Computed values

WC run on Hg2 Se5 Zn3 in Cm, neutral Se_{i}, periodic cell with 30 atoms finished: calculated energy gap between occupied and unoccupied states = 0.000 eV
MS2 run on Hf1 Mo1 O6 V2 in R3 finished: calculated energy gap between occupied and unoccupied states = 0.103 eV